Simulation summary

When HfO2 [#12] is calculated with r2SCAN, the computed bandgap is 5.48 eV. Experimentally, HfO2 (monoclinic, P21/c) has a band gap of 5.7 eV.